Heusler HfAu₂In, zinc dopant on an indium site (Zn(In)), substitution level 1/8 by PET-OMat-S (machine-learned potential) => substitution energy -0.27 eV
Cu₃Si (tricopper silicide) in Pmmn, iron dopant on a copper site (Fe(Cu)) (site 1 of 2), substitution level 1/24 by HSE06 hybrid DFT (remark: doubtful: it includes the strain energy of another functional's geometry) => substitution energy 0.42 eV
Hf₄SnSe₈Te₂ in P3m1, arsenic dopant on a tellurium site (As(Te)) (site 1 of 2), substitution level 1/6 by PET-OMAD-S (machine-learned potential) (remark: doubtful: it includes the strain energy of another functional's geometry) => substitution energy 0.94 eV
Y₃AlC₃ in Pmma, gallium dopant on an aluminum site (Ga(Al)), substitution level 1/4 by SOGGA (remark: doubtful: it includes the strain energy of another functional's geometry) => substitution energy -0.20 eV
La₄GeTe₃ in Cmmm, selenium dopant on a tellurium site (Se(Te)) (site 2 of 2), substitution level 1/12 by r2SCAN meta-GGA => substitution energy -0.81 eV
AuCuSn₂ in P-1, gallium dopant on a tin site (Ga(Sn)) (site 3 of 3), substitution level 1/12 by vdW-DF-cx (remark: doubtful: it includes the strain energy of another functional's geometry) => substitution energy 0.08 eV
Sn₄GeSi₃ in Amm2, aluminum dopant on a germanium site (Al(Ge)), substitution level 1/4 by DFT (PBEsol) => substitution energy 0.55 eV
SnSi₃ in P3m1, arsenic dopant on a tin site (As(Sn)) (site 2 of 2), substitution level 1/8 by r2SCAN meta-GGA => substitution energy 0.08 eV
InSbTe₂ in R3m, arsenic dopant on a tellurium site (As(Te)) (site 1 of 2), substitution level 1/14 by MS1 (remark: doubtful) => substitution energy 0.38 eV
NiBiTe in Pmn2₁, copper dopant on a nickel site (Cu(Ni)), substitution level 1/8 by DFT (PBEsol) => substitution energy 0.52 eV
Pt₂Pd₃ in I4/mmm, gold dopant on a palladium site (Au(Pd)) (next to 8 Pd and 4 Pt), substitution level 1/15 by r2SCAN+SOC (remark: doubtful: it includes the strain energy of another functional's geometry) => substitution energy -0.04 eV
1T-TiSe2 in P-3m1, Si substituting for Se, 1 in 18 by MS-PBEl (remark: doubtful: it includes the strain energy of another functional's geometry) => substitution energy 3.52 eV
Sb₆Se₂Te₇ in P1, tin dopant on an antimony site (Sn(Sb)) (site 6 of 6), substitution level 1/12 by rVV10 => substitution energy -0.18 eV
HfTeSe4, S substituting for Se (next to 2 Hf and 1 Te) in a sheet, 1 in 24 by DFT (PBEsol) => substitution energy -0.29 eV
In7PAsSb5 in P1, Bi substituting for Sb (site 4 of 5), 1 in 10 by AM05 (remark: doubtful: it includes the strain energy of another functional's geometry) => substitution energy 0.32 eV
Pb₃SnS₄ in Cmmm, indium dopant on a lead site (In(Pb)) (site 2 of 2), substitution level 1/12 by DFT-LDA => substitution energy 0.33 eV
HgZnC4N4Se4 in I-4, Si substituting for C, 1 in 8 by r2SCAN meta-GGA => substitution energy 0.86 eV
La₂AgZn₄Ge₃ in C222, tin dopant on a germanium site (Sn(Ge)) (4-fold site), substitution level 1/9 by r2SCAN+SOC => substitution energy -0.06 eV
YScRhNi in F-43m, titanium dopant on a scandium site (Ti(Sc)), substitution level 1/8 by SevenNet-0 (machine-learned potential) => substitution energy 0.44 eV
ZnIn2SiO6 in R-3, Ga substituting for Zn, 1 in 4 by HSE06 hybrid DFT (remark: doubtful: it includes the strain energy of another functional's geometry) => substitution energy 0.99 eV
NaGaSi in P-3m1, magnesium dopant on a sodium site (Mg(Na)), substitution level 1/18 by r2SCAN meta-GGA => substitution energy 0.96 eV
Sr₂Cu₂Zn in C2/m, gold dopant on a copper site (Au(Cu)), substitution level 1/14 by SOGGA (remark: doubtful: it includes the strain energy of another functional's geometry) => substitution energy -1.24 eV
CdZn₅Se₆ in Cm, tellurium dopant on a selenium site (Te(Se)) (site 1 of 6), substitution level 1/18 by HSE06 hybrid DFT (remark: doubtful: it includes the strain energy of another functional's geometry) => substitution energy 0.53 eV
Ca₂Pt₃PdZn₄ in P-4m2, lithium dopant on a zinc site (Li(Zn)) (site 2 of 3), substitution level 1/16 by HSE06 hybrid DFT (remark: doubtful: it includes the strain energy of another functional's geometry) => substitution energy 0.20 eV
CaIrO3 in Cmcm, Sb substituting for Ir, 1 in 6 by r2SCAN meta-GGA (remark: doubtful) => substitution energy -2.36 eV
Sc2Se3 in C2/c, Ti substituting for Sc (site 1 of 2), 1 in 12 by SevenNet-l3i5 (machine-learned potential) => substitution energy 1.58 eV
Hf2Mn3Ga in P63/mmc, Pb substituting for Ga, 1 in 6 by mBEEF (remark: doubtful: it includes the strain energy of another functional's geometry) => substitution energy 2.15 eV
GeSi₇C₇Sn in P3m1, gallium dopant on a silicon site (Ga(Si)) (site 4 of 7), substitution level 1/21 by HSE06 hybrid DFT => substitution energy -0.97 eV
BaMgSnAs2 in Cc, K substituting for Ba, 1 in 6 by DFT (PBEsol) => substitution energy 1.30 eV
NbAu₂ in I4/mmm, zirconium dopant on a niobium site (Zr(Nb)), substitution level 1/9 by vdW-DF2 (remark: doubtful: it includes the strain energy of another functional's geometry) => substitution energy -1.24 eV
Mg₃Pd₄In₂ in P-3m1, gallium dopant on an indium site (Ga(In)), substitution level 1/8 by rMS-RPBEl (remark: doubtful: it includes the strain energy of another functional's geometry) => substitution energy -0.14 eV
Ba2WO3F4 in Cc, P substituting for O (site 2 of 3), 1 in 12 by r2SCAN meta-GGA => substitution energy 6.51 eV